| Formula | Space group | System | Theory | Surface energy σ [J m⁻²] |
|---|---|---|---|---|
| trigonal Cd1 Co2 F6(11-20) slab | P-31m | 10.3 Å film | HSE06 hybrid DFT | 0.53 |